DFT results

- MgLaAu4Zn2 (space group R-3m), (10-10) surface, 6.4 Å film: DFT-r2SCAN work function φ 3.78 eV
- hexagonal Au6 Pd1 Sn1 (space group P-6m2), neutral Pd_Au center (site 2 of 2), 24 atoms per supercell: DFT-HSE06 mean density of states in a window of roughly ±0.4 eV centred on EF 0.273 states/eV per atom
- trigonal O6 Sn1 Sr1 Te1 (11-20) surface (space group P312), 5.3 Å thick layer: DFT-HSE06 theoretical bandgap energy 3.73 eV
- HfRh6Al5 (space group Cmmm), (010) surface, 18.9 Å film: DFT-PBEsol mean density of states in a window of roughly ±0.2 eV centred on EF 0.437 states/eV per atom